Calculated properties

Formula	Case	Theory	Remark	Result
Si–N bond cleavage by aqueous OH⁻ in the silicon nitride cluster model Si(OH)3-NHSi(NH2)3	3 additional explicit water molecules, 1 M etchant, associative mechanism	LC-ωPBE-D3(BJ)/SMD//B3LYP-D4	this method missed its lab check; ωB97M-V's Si-N barriers are far below those from measured etch rates	maximum Gibbs energy rise from the reactants or any minimum to a later transition state at 25 °C 57.1 kJ mol⁻¹; log10 of the Eyring rate constant per bond (s⁻¹) at 25 °C and 1 M etchant 2.8
amorphous ZrO2 on amorphous Al2O3	Al atom (bonded to 4 O at 1.74 to 1.83 Å; 2.9 Å from the defect's centre; 1.7 Å into the amorphous Al2O3 from the interface) at an O vacancy (charge +2; 0.9 Å into the amorphous Al2O3 from the interface) in a stack	HSE	one small model of the interface; includes a wider rearrangement of the stack; atoms move off their sites	ground-state IAO charge of Al 1.35 e
SiCl4 adsorbed on Si-terminated PtSi(011) (axes b < a < c) precovered with 5.7 Cl per nm²	1.58 nm² cell	rev-vdW-DF2	this method missed its lab check on clean surfaces; the surface itself rearranges	E_ads (negative if bound) -0.28 eV; coverage-induced change in adsorption energy from the clean surface (positive if weaker) 0.11 eV
reaction Rh(acac)(cod)* → Rh(cod)* + acac* on Rh(111) precovered with 11.4 Al per nm²	1.57 nm² cell, acac: acetylacetonate, cod: 1,5-cyclooctadiene	harmonic transition-state theory on RPBE//rev-vdW-DF2	the layer has a lower arrangement that the search missed; the search may have missed a lower arrangement of the layer; may be too fast, as any rise to the separated fragments isn't counted	log10 γ at 300 °C, γ = reaction probability per gas-surface collision 0.0
a-HfO2-coated WSe2 monolayer	W atom (bonded to 5 Se at 2.47 to 2.55 Å; 2.6 Å from the defect's centre; 3.0 Å into the monolayer WSe2 from the other interface) at a Se vacancy (charge -2; 1.6 Å into the monolayer WSe2 from the interface) in a stack	HSE06 on HSE06+D3(BJ) geometries	one small model of the interface	ground-state IAO charge of W 0.17 e
pristine Ta(110)	C atom (in C14H17Ru; bonded to H, 2 C and Ru; one of 4 alike) of reacted Ru(EtCp)2 (split into C14H17Ru (on Ta) and H (on Ta)), adsorbed at an areal density of 0.81/nm²	RPBE ΔSCF on r²SCAN+rVV10 geometries	its lab check passed, but had no case like this; other products may be lower; a charge-transfer final state, so the main line may lie higher	BE(C 1s) relative to the Fermi edge with single-line experimental calibration 284.54 eV
gas-phase abstraction Sn(N(CH3)2)4 + OH → Sn(CH3NCH2)(N(CH3)2)3 + H2O	-	PBE0-D3(BJ)//ωB97X-D3(BJ)	-	298 K reaction enthalpy -116.3 kJ mol⁻¹
CaF2(111) slab	reaction Ca* + F* + H(Me2amd)(g) → Ca(Me2amd)* + HF(g) (Me2amd = N,N'-dimethylacetamidinate) at a top Ca atom (originally bonded to 7 F), 1.52 nm² supercell	RPBE//r²SCAN+rVV10	not checked against measurements	energy change on ligand uptake 2.00 eV